DFT results

Crystal, Space group, Case, Theory, Result, expt.
beta-calcium nitride, -, -, hybrid DFT (HSE06), highest principal lattice thermal conductivity at 300 K from the Peierls–Boltzmann equation with the HSE06 hybrid functional 8.49 W m⁻¹ K⁻¹; fraction of bulk lattice thermal conductivity retained at a grain size of 50 nm at 300 K (HSE06) 59.2 %, -
CaPbTi2O6, Amm2, -, hybrid DFT (HSE06), highest principal lattice thermal conductivity at 300 K from the Peierls–Boltzmann equation with the HSE06 hybrid functional 4.93 W m⁻¹ K⁻¹, -
chalcopyrite AGSe, -, temperature: 300, hybrid DFT (HSE06), "highest principal lattice thermal conductivity at 300 K from the Peierls–Boltzmann equation with the HSE06 hybrid functional 1.22 W m⁻¹ K⁻¹; mean lattice contribution to the thermal conductivity at 300 K with all elements monoisotopic (Boltzmann equation, HSE06) 1.21 W m⁻¹ K⁻¹; fraction of the scattering of heat-carrying phonons arising from four-phonon (4ph) processes in an HSE06 Boltzmann transport calculation at 300 K 26.8 %; phonon mean-free-path at a normalised accumulated thermal conductivity of 0.5 at 300 K (Peierls–Boltzmann equation, HSE06) 30.6 nm; κ_lat (a axis, 300 K, HSE06 BTE) 1.22 W m⁻¹ K⁻¹; lattice thermal conductivity κ_b at 300 K from HSE06 BTE calculations 1.22 W m⁻¹ K⁻¹", "thermal conductivity = 1.1 W/(m K) (single crystal, in the basal plane)"
Sb2TeSe2, R3m, temperature: 300, HSE06+D3, "highest principal lattice thermal conductivity at 300 K from the Peierls–Boltzmann equation with the HSE06 hybrid functional 1.72 W m⁻¹ K⁻¹; mean lattice contribution to the thermal conductivity at 300 K with all elements monoisotopic (Boltzmann equation, HSE06) 1.44 W m⁻¹ K⁻¹; fraction of the scattering of heat-carrying phonons arising from four-phonon (4ph) processes in an HSE06 Boltzmann transport calculation at 300 K 8.1 %; phonon mean-free-path at a normalised accumulated thermal conductivity of 0.5 at 300 K (Peierls–Boltzmann equation, HSE06) 13.6 nm; κ_lat (a axis, 300 K, HSE06 BTE) 1.72 W m⁻¹ K⁻¹; lattice thermal conductivity κ_b at 300 K from HSE06 BTE calculations 1.72 W m⁻¹ K⁻¹", -